Computed values

CoIn₂MnO₆ (#14)
functional: r2SCAN
magnetic moment per atom: 0.60 μ_B/atom

RuCo₆Ni (#6)
functional: PBEsol
magnetic moment per atom: 1.26 μ_B/atom

Ca2ZrRuO6 (Fm-3m)
functional: SCAN
magnetic moment per atom: 0.00 μ_B/atom

Sr₂CeWS₆ (#123)
functional: PBEsol
remark: doubtful
magnetic moment per atom: 0.05 μ_B/atom

RuCo₃Si₄ (#146), +1% (0001) biaxial strain
functional: PBE
magnetic moment per atom: 0.12 μ_B/atom

NiPtF₆ (#148), +1.5% equibiaxial strain in (0001), other strain components zero
functional: LDA+U
magnetic moment per atom: 0.25 μ_B/atom
expt.: unstrained NiPtF6 (LiSbF6 type, R-3): saturation moment per atom 0.136 μB (4.2 K, magnetization vs 1/H)

Na2ScFeF7 (Imma)
functional: PBE+U
magnetic moment per atom: 0.00 μ_B/atom

Fe5Co4Pt2Ni3 (P4mm), +3% uniaxial strain along [001], other dimensions held
functional: PBE
magnetic moment per atom: 1.70 μ_B/atom

AgMnV₂O₆ (#63)
functional: r2SCAN
magnetic moment per atom: 0.60 μ_B/atom

Co5Pd3Pb2Ge2 (Pmm2), at 4.5 GPa
functional: RPBE
magnetic moment per atom: 0.22 μ_B/atom

KFeSe₂ (#15), +1.5% equibiaxial strain in (001), other strain components zero
functional: PBEsol
magnetic moment per atom: 0.00 μ_B/atom

Mn2STe (P-6m2)
functional: HSE06
magnetic moment per atom: 0.00 μ_B/atom

Ba₂ZrRuO₆ (#225), -1% (001) biaxial strain
functional: PBE
magnetic moment per atom: 0.20 μ_B/atom

rutile VO2 (P42/mnm), -1% uniaxial strain along [001]
functional: LDA
magnetic moment per atom: 0.20 μ_B/atom

GdCo₃B₂ (#191), -3% uniaxial deformation along [0001]
functional: LDA (VWN)
magnetic moment per atom: 1.16 μ_B/atom
expt.: unstrained GdCo3B2 (P6/mmm): saturation moment per atom 1.07 μB

CrCdSTe (#156)
functional: revPBE
magnetic moment per atom: 0.88 μ_B/atom

MnHg2Pb2 (Fmmm)
functional: WC
magnetic moment per atom: 0.54 μ_B/atom

TiVP₂S₆, ultrathin sheet, isotropic in-plane strain of +0.8%
functional: LDA
magnetic moment per atom: 0.10 μ_B/atom

MnBi₂Se₄, ultrathin sheet
functional: HSE06
magnetic moment per atom: 0.71 μ_B/atom

VReS3Se (P3m1), on the lattice of WReS3Se
functional: PBE+D3(BJ)
magnetic moment per atom: 0.18 μ_B/atom

MnSO4 (Cmcm)
functional: r2SCAN
magnetic moment per atom: 0.00 μ_B/atom

CaCoNiP2 (I-4m2), +3.6% uniaxial strain along [001]
functional: optB86b-vdW
magnetic moment per atom: 0.18 μ_B/atom

MnRhCd₂ (#225), pressurized to 3 GPa
functional: LDA (VWN)
magnetic moment per atom: 0.90 μ_B/atom

RbLi₇Mn₂O₆ (#12)
functional: PBE+U
magnetic moment per atom: 0.00 μ_B/atom